Q: What does r2SCAN meta-GGA give for TiAl5 [Cmmm]?
A: The density of electronic states g(E) within roughly 0.2 eV on either side of the Fermi level is 0.632 states/eV per atom.

Task: estimate the DFT (PBEsol) result for Te substituting for As in Ga4NPAs2 [Amm2] (1 in 8).
Answer: substitution energy 0.22 eV

Q: What does DFT (PBEsol) give for a neutral Zn vacancy (next to 4 Al and 8 Zn) in Zn7Al [C2/m] (32-atom cell, Al-rich) (remark: doubtful)?
A: The formation energy E_f is 0.43 eV.

Q: What does r2SCAN meta-GGA give for Zn on the Ni site (ZnNi) in L12 trinickel silicide (1 in every 24 substituted)?
A: The substitution energy is 0.41 eV.

Task: estimate the HSE06 hybrid DFT result for ordered Ga0.25Al0.75As0.625Sb0.375 [Cm, #8].
Answer: theoretical maximum bandgap in the neighbourhood of the Fermi energy 1.267 eV and theoretical ε(lowest unoccupied) − ε(highest occupied) 1.267 eV

Q: What does r2SCAN meta-GGA give for BaPtGa2(11-20) [R-3m, #166] (film thickness 8.6 Å)?
A: The mean nearest-neighbour distance is 2.743 angstrom, the film thickness measured between the outermost atomic centers is 7.097 angstrom and the min. internuclear distance is 2.498 angstrom.

Q: What does r2SCAN0 give for Sn2Ge2SSe7 [P3m1]?
A: The theoretical maximum bandgap in the neighbourhood of the Fermi energy is 1.397 eV and the theoretical ε(lowest unoccupied) − ε(highest occupied) is 1.397 eV.

Task: estimate the HSE06 hybrid DFT result for a sheet of SnPtSe4 [C2/m] (2 layers).
Answer: IP 5.98 eV

Q: What does r2SCAN meta-GGA give for Ga on the Ge site (GaGe) (site 6 of 6) in Ge11C [C2, #5] (1 in every 22 substituted)?
A: The a-axis lattice constant is 8.184 angstrom, the b lattice parameter is 8.085 angstrom, the cell length c is 6.986 angstrom, the mean distance between the dopant and the closest atom is 2.070 angstrom and the volume change per atom is 0.345 %.

Q: What does vdW-DF-C09 give for the neutral Pd vacancy (VPd) (site 2 of 4) in Ta2CrPd9 [P4/mmm, #123] (24 atoms/cell)?
A: The density of electronic states g(E) within roughly 0.4 eV on either side of the Fermi level is 0.575 states/eV per atom, the near-E_F spin polarization is 38.02 %, the total spin moment m_s of the cell is 8.194 Bohr magnetons and the largest local magnetic moment (spin contribution) is 3.669 Bohr magnetons.

Task: estimate the EAM (force field) result for Pd4Cu5(100) [I4/mmm, #139] (film thickness 8.0 Å).
Answer: specific surface energy 1.85 J/m²

Q: What does r2SCAN+rVV10 give for ordered PdTeSe0.5S0.5 [P2_1, #4]?
A: The a-axis lattice constant is 5.891 angstrom, the b lattice parameter is 8.294 angstrom and the cell length c is 5.994 angstrom.